Relaxed structures from a DFT study of C at the Σ3 (112)[1-10] symmetric tilt grain boundary in bcc W

They can include metastable forms and reference structures, such as a clean host or a free molecule. Learned potentials proposed many of the starting structures, and made any amorphous part.

A slab (1 C and 119 W atoms), relaxed in r2SCAN with the first 18 atoms held:
120
Lattice="8.9633 0 0 4.4816 8.2333 0 0 0 37.33" pbc="T T F"
W 2.239 2.252 17.942
W 6.721 2.252 17.942
W 6.721 4.997 17.942
W 11.203 4.997 17.942
W 6.721 7.741 17.942
W 11.203 7.741 17.942
W 4.48 0.487 19.323
W 8.961 0.487 19.323
W 4.48 3.231 19.323
W 8.962 3.231 19.323
W 4.48 5.976 19.323
W 8.962 5.976 19.323
W 2.239 2.33 20.679
W 6.721 2.33 20.679
W 6.721 5.074 20.679
W 11.203 5.074 20.679
W 6.721 7.819 20.679
W 11.203 7.819 20.679
W 4.489 2.187 6.504
W 8.971 2.187 6.504
W 4.489 4.931 6.504
W 8.971 4.931 6.504
W 4.489 7.676 6.504
W 8.971 7.676 6.504
W 2.247 0.419 7.601
W 6.729 0.419 7.601
W 2.247 3.164 7.601
W 6.729 3.163 7.601
W 6.729 5.908 7.601
W 11.211 5.908 7.601
W 4.487 1.376 8.912
W 8.969 1.376 8.912
W 4.487 4.12 8.912
W 8.969 4.12 8.912
W 4.487 6.864 8.912
W 8.969 6.864 8.912
W 2.244 2.275 10.196
W 6.726 2.275 10.196
W 6.726 5.019 10.196
W 11.208 5.019 10.196
W 6.726 7.764 10.196
W 11.208 7.764 10.196
W 4.485 0.434 11.521
W 8.966 0.434 11.521
W 4.485 3.179 11.521
W 8.966 3.179 11.521
W 4.485 5.923 11.521
W 8.966 5.923 11.521
W 2.243 1.34 12.796
W 6.724 1.34 12.796
W 2.243 4.084 12.796
W 6.724 4.084 12.796
W 6.724 6.829 12.796
W 11.206 6.829 12.796
W 4.482 2.264 14.095
W 8.964 2.264 14.095
W 4.482 5.009 14.096
W 8.964 5.009 14.096
W 4.483 7.753 14.096
W 8.964 7.753 14.095
W 2.241 0.425 15.376
W 6.723 0.425 15.376
W 2.241 3.17 15.376
W 6.723 3.169 15.376
W 6.723 5.914 15.376
W 11.204 5.914 15.376
W 4.481 1.354 16.684
W 8.963 1.354 16.685
W 4.481 4.098 16.684
W 8.963 4.098 16.684
W 4.481 6.843 16.685
W 8.963 6.843 16.685
W 4.481 1.414 21.954
W 8.962 1.414 21.954
W 4.481 4.159 21.955
W 8.963 4.16 21.955
W 4.48 6.904 21.956
W 8.962 6.905 21.956
W 2.24 3.237 23.246
W 6.721 3.237 23.246
W 6.721 5.983 23.246
W 11.203 5.985 23.246
W 2.239 0.489 23.25
W 6.721 0.493 23.251
W 4.481 2.312 24.532
W 8.961 2.312 24.532
W 4.485 5.062 24.533
W 8.957 5.062 24.533
W 4.483 7.801 24.541
W 8.959 7.801 24.541
W 2.24 1.398 25.806
W 6.722 1.403 25.812
W 6.722 4.15 25.812
W 11.204 4.165 25.803
W 6.721 6.901 25.845
W 11.203 6.904 25.811
W 4.491 3.247 27.12
W 8.953 3.248 27.119
W 4.49 5.997 27.144
W 8.952 5.997 27.144
W 4.461 0.505 27.164
W 8.982 0.505 27.163
W 2.24 2.408 28.307
W 6.722 2.312 28.418
W 6.722 5.058 28.42
W 11.203 5.111 28.413
W 11.203 7.834 28.417
W 6.723 7.856 28.572
W 4.47 4.095 29.717
W 8.974 4.096 29.718
W 4.481 6.819 29.717
W 8.963 6.819 29.72
W 4.385 1.355 29.76
W 9.059 1.354 29.758
C 2.241 1.163 30.155
W 6.722 0.395 30.806
W 6.723 3.077 30.821
W 2.241 3.154 30.764
W 6.721 5.745 30.802
W 11.205 5.922 30.82

A slab (1 C and 120 W atoms), relaxed in r2SCAN with the first 18 atoms held:
121
Lattice="8.9633 0 0 4.4816 8.2333 0 0 0 37.33" pbc="T T F"
W 2.239 2.252 17.942
W 6.721 2.252 17.942
W 6.721 4.997 17.942
W 11.203 4.997 17.942
W 6.721 7.741 17.942
W 11.203 7.741 17.942
W 4.48 0.487 19.323
W 8.961 0.487 19.323
W 4.48 3.231 19.323
W 8.962 3.231 19.323
W 4.48 5.976 19.323
W 8.962 5.976 19.323
W 2.239 2.33 20.679
W 6.721 2.33 20.679
W 6.721 5.074 20.679
W 11.203 5.074 20.679
W 6.721 7.819 20.679
W 11.203 7.819 20.679
W 4.489 2.188 6.503
W 8.971 2.187 6.503
W 4.489 4.932 6.503
W 8.971 4.932 6.503
W 4.489 7.676 6.503
W 8.971 7.676 6.503
W 2.247 0.419 7.601
W 6.729 0.42 7.601
W 2.247 3.164 7.601
W 6.729 3.164 7.601
W 6.729 5.908 7.601
W 11.211 5.908 7.601
W 4.487 1.376 8.912
W 8.969 1.376 8.912
W 4.487 4.12 8.912
W 8.969 4.12 8.912
W 4.487 6.865 8.912
W 8.969 6.865 8.912
W 2.244 2.276 10.195
W 6.726 2.276 10.196
W 6.726 5.02 10.196
W 11.208 5.02 10.196
W 6.726 7.764 10.195
W 11.208 7.764 10.195
W 4.485 0.435 11.52
W 8.966 0.435 11.52
W 4.485 3.179 11.52
W 8.966 3.179 11.52
W 4.485 5.924 11.52
W 8.966 5.923 11.52
W 2.243 1.34 12.796
W 6.724 1.34 12.796
W 2.243 4.085 12.796
W 6.724 4.085 12.796
W 6.724 6.829 12.796
W 11.206 6.829 12.796
W 4.483 2.264 14.095
W 8.964 2.265 14.095
W 4.482 5.009 14.095
W 8.964 5.009 14.095
W 4.483 7.753 14.095
W 8.964 7.753 14.095
W 2.241 0.426 15.375
W 6.723 0.426 15.376
W 2.241 3.17 15.376
W 6.723 3.17 15.376
W 6.723 5.914 15.376
W 11.204 5.914 15.376
W 4.481 1.354 16.684
W 8.963 1.354 16.684
W 4.481 4.098 16.684
W 8.963 4.098 16.684
W 4.481 6.843 16.684
W 8.963 6.843 16.684
W 4.481 1.415 21.955
W 8.963 1.416 21.955
W 4.481 4.16 21.953
W 8.964 4.16 21.954
W 4.481 6.905 21.954
W 8.963 6.905 21.954
W 6.721 0.495 23.25
W 6.721 3.24 23.249
W 6.722 5.984 23.247
W 11.204 5.984 23.248
W 2.241 0.495 23.251
W 2.24 3.24 23.25
W 4.482 2.318 24.536
W 8.964 2.316 24.536
W 4.481 5.061 24.538
W 8.962 5.064 24.537
W 4.481 7.807 24.536
W 8.961 7.807 24.54
W 2.243 1.409 25.819
W 6.722 1.412 25.817
W 6.725 4.157 25.81
W 11.203 4.152 25.815
W 6.72 6.902 25.82
W 11.203 6.9 25.817
W 4.479 0.507 27.142
W 8.967 0.504 27.143
W 4.48 3.24 27.14
W 8.97 3.251 27.133
W 4.474 5.993 27.131
W 8.967 6 27.141
W 2.238 2.345 28.424
W 6.733 2.352 28.412
W 6.723 5.084 28.399
W 11.197 5.098 28.418
W 6.728 7.817 28.42
W 11.196 7.858 28.424
W 8.978 1.409 29.747
W 8.948 4.147 29.736
W 4.486 4.171 29.709
W 4.466 6.899 29.726
W 8.943 6.871 29.741
W 4.459 1.401 29.838
W 6.741 0.433 30.834
W 2.293 3.205 30.847
W 6.738 3.158 30.821
W 6.697 5.815 30.842
W 11.197 5.948 30.825
W 2.143 0.223 30.948
C 3.32 1.659 31.587

A slab (1 C and 120 W atoms), relaxed in r2SCAN with the first 18 atoms held:
121
Lattice="8.9633 0 0 4.4816 8.2333 0 0 0 37.33" pbc="T T F"
W 2.239 2.252 17.942
W 6.721 2.252 17.942
W 6.721 4.997 17.942
W 11.203 4.997 17.942
W 6.721 7.741 17.942
W 11.203 7.741 17.942
W 4.48 0.487 19.323
W 8.961 0.487 19.323
W 4.48 3.231 19.323
W 8.962 3.231 19.323
W 4.48 5.976 19.323
W 8.962 5.976 19.323
W 2.239 2.33 20.679
W 6.721 2.33 20.679
W 6.721 5.074 20.679
W 11.203 5.074 20.679
W 6.721 7.819 20.679
W 11.203 7.819 20.679
C 2.245 1.839 6.054
W 4.288 2.168 6.425
W 9.164 2.168 6.425
W 4.499 4.936 6.508
W 8.955 4.936 6.508
W 4.468 7.635 6.504
W 8.984 7.639 6.505
W 6.726 3.171 7.549
W 2.242 0.36 7.61
W 6.726 0.468 7.568
W 6.727 5.888 7.596
W 11.206 5.952 7.61
W 2.244 3.286 7.685
W 4.471 1.375 8.898
W 8.979 1.375 8.897
W 4.512 4.112 8.911
W 8.938 4.111 8.911
W 4.477 6.862 8.92
W 8.972 6.863 8.92
W 2.242 2.272 10.205
W 6.724 2.267 10.178
W 6.724 5.016 10.195
W 11.206 5.032 10.215
W 6.724 7.75 10.218
W 11.206 7.774 10.194
W 4.482 0.434 11.514
W 8.965 0.434 11.513
W 4.485 3.176 11.517
W 8.962 3.175 11.517
W 4.479 5.918 11.518
W 8.968 5.919 11.518
W 2.241 1.341 12.799
W 6.723 1.34 12.792
W 2.241 4.083 12.798
W 6.723 4.083 12.795
W 6.722 6.83 12.798
W 11.204 6.835 12.798
W 4.481 2.262 14.093
W 8.962 2.262 14.094
W 4.481 5.007 14.095
W 8.963 5.007 14.095
W 4.482 7.752 14.094
W 8.961 7.752 14.094
W 2.24 0.425 15.377
W 6.722 0.426 15.376
W 2.24 3.17 15.378
W 6.722 3.17 15.375
W 6.721 5.914 15.379
W 11.203 5.914 15.377
W 4.481 1.353 16.684
W 8.961 1.353 16.683
W 4.481 4.097 16.684
W 8.962 4.098 16.684
W 4.48 6.842 16.684
W 8.963 6.842 16.684
W 4.481 1.415 21.954
W 8.963 1.415 21.954
W 4.481 4.16 21.955
W 8.963 4.16 21.955
W 4.481 6.904 21.954
W 8.963 6.904 21.954
W 2.24 0.494 23.249
W 6.722 0.494 23.249
W 2.24 3.239 23.249
W 6.722 3.239 23.248
W 6.722 5.983 23.249
W 11.203 5.983 23.249
W 4.481 2.316 24.535
W 8.963 2.316 24.535
W 4.481 5.06 24.535
W 8.962 5.06 24.535
W 4.481 7.805 24.535
W 8.963 7.805 24.535
W 2.241 1.41 25.815
W 6.722 1.41 25.814
W 6.722 4.155 25.814
W 11.204 4.155 25.814
W 6.722 6.899 25.814
W 11.204 6.899 25.814
W 4.482 0.506 27.137
W 8.963 0.506 27.137
W 4.482 3.251 27.137
W 8.963 3.251 27.137
W 4.482 5.995 27.137
W 8.963 5.995 27.137
W 2.242 2.35 28.422
W 6.723 2.35 28.422
W 6.723 5.095 28.422
W 11.205 5.095 28.422
W 6.723 7.839 28.422
W 11.205 7.839 28.422
W 4.483 1.395 29.734
W 8.964 1.394 29.734
W 4.483 4.139 29.734
W 8.965 4.139 29.734
W 4.483 6.883 29.734
W 8.964 6.883 29.734
W 2.243 0.416 30.83
W 6.724 0.416 30.83
W 2.243 3.16 30.83
W 6.724 3.16 30.829
W 6.724 5.905 30.83
W 11.206 5.905 30.83
